DFT results

We ran rev-vdW-DF2 on SiH₄* dissociation to SiH₃* + H* at the (110) surface of tungsten (remark: this method missed its lab check; it probably has a faster way to split) and found that its activation barrier from the adsorbed reactant is 0.02 eV and its energy of the transition state relative to the gas-phase reactant is -2.67 eV.
When the reaction MoO2Cl2 → MoO2Cl* + Cl* at a full inhibitor layer of N,N-dimethylaniline (bound by PhNMe2 → C8H10N* + ½ H2; 2.0 per nm²) on clean (110) facet of Mo (supercell area 1.54 nm², p_gas = 10 Pa) is calculated with transition-state theory on optB88-vdW//r2SCAN+rVV10 (remark: not checked against measurements; a higher saddle may lie on the way; from a constrained structure, not a true saddle; the product can fall back, so it assumes a further step that takes 1 s; with estimated vibrations), the log10 of the net rate per site in s⁻¹, ignoring competing reactions (250 °C) is -9.7, the log10 of the net rate per site in s⁻¹, ignoring competing reactions (400 °C) is -7.5 and the log10 of the net rate per site in s⁻¹, ignoring competing reactions (550 °C) is -6.2.
When free-standing monolayer 1H-MoS₂ with one Nb_Mo substitutional defect and one adsorbed Cu atom is calculated with RPBE on r2SCAN+rVV10 geometries (remark: not checked against measurements), the barrier to pass through the sheet from where it lands is 5.09 eV.
We ran ωB97M-V//PBE0-D3(BJ) on gaseous [CoCl2]2 (remark: spin-contaminated; a ground state's spin is unsure) and found that its energy of the septet relative to the singlet is 1.9 kJ/mol.
When the reaction BCl3(g) + H* → BCl2* + HCl(g) (exchange with a surface group; the two bonds swap partners) at a surface Si atom at a step's edge on H-terminated Si(001)-(2×1) with nonrebonded SB steps (4.73 nm² simulation cell) is calculated with rev-vdW-DF2//r2SCAN+rVV10 (remark: not checked against measurements), the adsorption energy before reaction (negative if bound) is -0.30 eV, the reaction energy (from the separated reactants to the separated products) is 0.56 eV, the reaction energy (from the separated reactants to the adsorbed products, before desorption) is 0.38 eV and the desorption energy of the gaseous product is 0.18 eV.
We ran DD-PBE0 on HSE06 geometries on N on C's site next to interstitial H in 4H-SiC (P63mc) (4H polytype, charge +1, spin 1/2, on the quasi-cubic site of C, about Cs symmetry, nucleus: N with 4 Si at 1.89 to 1.92 Å, part of the defect, 2.3 Å from the atom with the most spin) (remark: this charge is never the stable one) and found that its isotropic ¹⁴N hyperfine coupling a is 7.54 MHz, its axial ¹⁴N hyperfine coupling b (A∥ = a + 2b) is 1.19 MHz, its quadrupole coupling eQVzz/h of ¹⁴N is -0.12 MHz and its net spin on the atom (in its Voronoi cell) is 0.021 electrons.
We ran LAK ΔSCF on r2SCAN geometries on an O atom (neighbours Ga at 1.85 Å (which has 4 O), Zn at 1.99 Å (5 O), In at 2.19 Å (6 O)) in amorphous In-Ga-Zn oxide (In:Ga:Zn = 2:1:2) (defect-free, quenched sample 3) (remark: not checked against measurements; a learned potential made the glass) and found that its core-level O 1s binding-energy shift (relative to its element's mean in the defect-free film) is -0.55 eV.
When the etch step *RuOCl + *Cl → RuOCl2(g) (the Ru is an adatom, and takes Cl from the terrace) on Ru(0001) with 1.0×10¹⁴ Cl/cm² on its terrace (in-plane supercell area: 1.01 nm2) is calculated with rev-vdW-DF2//r2SCAN+rVV10 (remark: not checked against measurements; its electronic state is in doubt; the open-shell product is less sure), the reaction energy (to the separated products) is 5.63 eV and the desorption energy of the gaseous product is 4.78 eV.
We ran r2SCAN+rVV10 on a free-standing (010) film of 6 cation layers cut from polar orthorhombic (Pca21) HfO2 (polar axis c, with 1 H2O taken up on each face per 26 Å² cell) (remark: this method missed its lab check) and found that its surface energy (mean of both faces, relative to the crystal and free H2O at 0 K) is 1.0 J/m² and its energy change from the bare film (per H2O taken up, negative if favorable) is -2.136 eV.
When the reaction Co(iPr-amd)2* → Co(CH3CH(CH2)NC(CH3)NCH(CH3)CH3)(iPr-amd)* + H* on Co/Si-terminated CoSi(100) (iPr-amd: N,N'-diisopropylacetamidinate) is calculated with harmonic transition-state theory on rev-vdW-DF2 (remark: this method missed its lab check on barriers; close to its periodic image, so may depend on the cell's size; the barrier may be too low, as DFT didn't follow the whole path), the log10 of the forward rate constant in s⁻¹ (200 °C) is 7.7, the log10 of the forward rate constant in s⁻¹ (300 °C) is 8.5 and the log10 of the forward rate constant in s⁻¹ (400 °C) is 9.0.
We ran ωB97X-D3(BJ) on gaseous TiOCl (name: chlorooxotitanium) and found that its harmonic wavenumber (mode 1 of 3 in ascending order) is 109 cm-1, its harmonic wavenumber (mode 2 of 3 in ascending order) is 403 cm-1 and its harmonic wavenumber (mode 3 of 3 in ascending order) is 1077 cm-1.
When the gas-phase reaction As(tBu)Cl2 → AsCl2 + tBu is calculated with PBE0-D3(BJ), the bond dissociation enthalpy at 298 K is 228.4 kJ/mol and the reaction entropy at 298 K and 1 bar is 201 J/(mol K).
We ran r2SCAN on a C interstitial (Cᵢ) in corundum (Al₂O₃) (net spin moment: 1 μB for charge -1, 0 μB for charge -2) (remark: such barriers missed their lab check, and real ones can be far lower) and found that its classical capture barrier from the configuration-coordinate curves (electron capture at charge -1) is 0.03 eV, its Marcus capture barrier (electron capture at charge -1) is 0.06 eV and its Marcus capture barrier (hole capture at charge -2) is 1.20 eV.
We ran ωB97M-V//r2SCAN+rVV10 on bis(tert-butylimido)bis(dimethylamido)molybdenum adsorbed on a full inhibitor layer of acetic acid (bound by AcOH + NH2* → C2H3O2* + NH3; 4.3 per nm²), less one molecule per cell, on amorphous Si₃N₄ with surface densities of 4.3 NH₂ and 4.3 NH per nm² (1.16 nm² periodic slab model) (remark: not checked against measurements; one patch of a glass that a learned potential made; the slab has a lower form) and found that its molecular adsorption energy (negative if bound) is -1.11 eV.
We ran LAK on r2SCAN geometries on a Zn atom (bonded to 4 O; 3.32 Å from the defect) at an O vacancy holding two H (charge +2; as one H on metal and a hydroxyl; the missing O was bonded to 2 In and 1 Zn; nearest metals In at 2.0 Å, In at 2.3 Å, Zn at 2.7 Å, Ga at 3.4 Å and Ga at 3.6 Å) in amorphous InGaZnO4 (remark: such values missed their lab check; a learned potential made the glass; the structure isn't a minimum in HSE06) and found that its quadrupole coupling C_Q of ⁶⁷Zn is -25.8 MHz.
When Heusler GaHfNi₂ (r2SCAN-relaxed structure) is calculated with HSE06, the product ρλ of resistivity and mean free path (constant mean free path) is 11.5 ×10⁻¹⁶ Ω m².
When CHNH_ads → HCN_ads + H_ads on aluminum-terminated RuAl(100) is calculated with harmonic transition-state theory on r2SCAN+rVV10//rev-vdW-DF2 (remark: the same calculation in rev-vdW-DF2 missed its lab check on barriers; a much lower path may exist), the log10 of the forward rate constant in s⁻¹ (200 °C) is -4.0, the log10 of the forward rate constant in s⁻¹ (300 °C) is -1.0, the log10 of the forward rate constant in s⁻¹ (400 °C) is 1.1 and the log10 of the backward rate constant in s⁻¹ (300 °C, per site at unit coverages) is 1.4.
When ScCl3 adsorbed on Al/Sc-terminated Al3Sc(111) precovered with 10.3 Sc per nm² (1.16 nm² cell) is calculated with r2SCAN+rVV10//rev-vdW-DF2 (remark: the same calculation in rev-vdW-DF2 missed its lab check on clean surfaces; may include the slab's own magnetism; it may split as it lands), the adsorption energy (negative if bound) is -4.51 eV and the change in adsorption energy from the clean surface (positive if weaker) is -1.39 eV.
When an orthorhombic (Pca2_1) Hf₀.₅Zr₀.₅O₂(001) ferroelectric capacitor with W(110) electrodes at zero bias (8 cation planes thick, ordered alloy, bcc W strained to fit the film, abrupt single-domain model, polarization counted from cubic fluorite, with 1/2 O removed and 1/2 N added for each outermost cation at its top interface, polarized away from the top interface) is calculated with PBEsol with a finer k-mesh on r2SCAN+rVV10 geometries (remark: the same calculation in HSE06 missed its lab check), the electron barrier (interface that the polarization points away from) is 1.44 eV, the electron barrier (interface that the polarization points toward) is 1.64 eV, the hole barrier (interface that the polarization points away from) is 2.61 eV and the hole barrier (interface that the polarization points toward) is 2.42 eV.
We ran scalar-relativistic ωB97M-V on an isolated pair of neutral Fe and Tl atoms (lowest electronic state found, relative to the separate atoms) (remark: not checked against measurements; lacks spin-orbit coupling, which matters here) and found that its interaction energy (1.6 Å apart) is 15.16 eV, its interaction energy (1.8 Å apart) is 6.104 eV, its interaction energy (2 Å apart) is 1.928 eV, its interaction energy (2.2 Å apart) is 0.109 eV and its interaction energy (2.4 Å apart) is -0.603 eV.
When the gas-phase reaction Ti(C5Me5)(OMe)3 + NH3 → Ti(NH2)(OMe)3 + C5Me5H is calculated with transition-state theory on r2SCAN-D4//PBE0-D3(BJ) (remark: not checked against measurements; the barrier from the reactants' complex may be much higher), the log10 of the rate per molecule in s⁻¹ under 100 Pa of the co-reactant (200 °C) is -12.0, the log10 of the rate per molecule in s⁻¹ under 100 Pa of the co-reactant (300 °C) is -9.5 and the log10 of the rate per molecule in s⁻¹ under 100 Pa of the co-reactant (400 °C) is -7.7.
When the gas-phase reaction Ru(acac)3 + H2 → RuH(acac)2 + Hacac (acac: acetylacetonato) is calculated with ωB97M(2)//PBE0-D3(BJ) (remark: not checked against measurements), the reaction enthalpy at 298 K is 117.3 kJ/mol.
We ran ωB97X-D3(BJ) on gaseous Hf(OMe)4(AsH3) (name: (arsine)tetramethoxohafnium) and found that its zero-point energy is 5.170 eV.
When the •Si≡Si3 defect near the Al₂O₃/Si(001) interface (0.9 Å into the Si from interface 1, the upper (001) face of Si against Al2O3, total charge 0, reaction: Si• + H2O → Si-OH + H) is calculated with LC-ωPBE (remark: one path at one site in one model; the bonds that change differ from those named; the released atom ends up bonded, not free; not checked against measurements), the energy of the transition state relative to the neutral dangling bond alone and H2O in the gas is 0.48 eV and the energy of the final state relative to the neutral dangling bond alone and H2O in the gas is -1.81 eV.
We ran r2SCAN + harmonic transition-state theory on Oᵢ diffusion in trigonal Ta₂N (No. 162) (direction of highest diffusivity, in the (001) plane, exposed to O₂ at 1 bar, treated as a dilute solid solution with no compound precipitation) (remark: not checked against measurements; beyond the dilute limit, so only a formal value) and found that its log10 of the permeability in atoms/(m s) (100 °C) is 24.1, its log10 of the permeability in atoms/(m s) (400 °C) is 21.1 and its log10 of the permeability in atoms/(m s) (800 °C) is 19.7.
When the elementary step CHCHCHC* + O* → CCHCHC* + OH* on Ir(111) is calculated with harmonic transition-state theory on rev-vdW-DF2 (remark: this method missed its lab check on barriers), the log10 of the forward rate constant in s⁻¹ (200 °C, per site at unit coverages) is -0.4, the log10 of the forward rate constant in s⁻¹ (300 °C, per site at unit coverages) is 2.0, the log10 of the forward rate constant in s⁻¹ (400 °C, per site at unit coverages) is 3.8 and the log10 of the backward rate constant in s⁻¹ (300 °C, per site at unit coverages) is 1.5.
When GaN (P63mc) (wurtzite structure, in compression along [10-10], other stresses relaxed) is calculated with RPBE, the true compressive stress (at 20% compressive strain) is 30.7 GPa.
We ran LDA on a (100)-oriented TiO₂/SiO₂ superlattice in the rutile structure (alternating 5 and 1 cation layers, stress-free, space group P2/m) (remark: not checked against measurements) and found that its calculated band gap is 1.6 eV.
We ran r2SCAN+rVV10 on 3-layer GaSe with AbbA BccB CaaC stacking (stacking notation starts at the bottom, capitals mark anions) and found that its lattice constant (fixed at the lone layer's) is 3.751 Å.
When an In atom (neighbours O at 2.09, 2.09, 2.12, 2.17 and 2.20 Å; nearest metal In at 3.05 Å; 2.41 Å from the defect) at interstitial H (charge +1; as a hydroxyl; nearest metals Zn at 2.4 Å, In at 2.4 Å, In at 2.7 Å, In at 2.8 Å and In at 3.0 Å) in amorphous phase of In-Ga-Zn-O with 4:2:3 cation stoichiometry is calculated with LAK on r2SCAN geometries (remark: such values missed their lab check, which had only other elements; a learned potential made the glass), the quadrupole coupling C_Q of ¹¹⁵In is 257 MHz and the field-gradient asymmetry η is 0.27.
We ran r2SCAN on Ga2O3 (C2/m) (β-gallia-type structure, axes b < c < a, β = 104°, in biaxial tension in (100), equal strains in the plane, free along its normal) (remark: past the first instability in r2SCAN) and found that its mean in-plane true stress (at 8% biaxial strain) is 15.6 GPa, its mean in-plane true stress (at 8.6% biaxial strain) is 15.7 GPa, its mean in-plane true stress (at 9% biaxial strain) is 15.7 GPa, its mean in-plane true stress (at 9.2% biaxial strain) is 15.6 GPa, its mean in-plane true stress (at 9.5% biaxial strain) is 15.1 GPa and its mean in-plane true stress (at 10% biaxial strain) is 13.4 GPa.
We ran DD-PBE0 on r2SCAN+rVV10 geometries on perovskite SrTiO3 with 2 Hf for Ti in 8 formula units (one quasi-random cell, stress-free, space group Cc) (remark: not checked against measurements; functionals give different space groups) and found that its calculated band gap is 3.9 eV.